Simulation summary

Ru(CH2CHCHCH2)(PhEt) adsorbed on Ru(0001) precovered with 1.3 PhEt per nm², 1.59 nm² cell, PhEt: ethylbenzene / optB88-vdW//rev-vdW-DF2 (remark: the same calculation in rev-vdW-DF2 missed its lab check on clean surfaces; an adsorbate's ring lies on the surface, and has nearly left its metal; a bond is so stretched that an adsorbate may be little more than its pieces) / ΔΔE_ads vs. clean surface (positive = weaker binding) 0.77 eV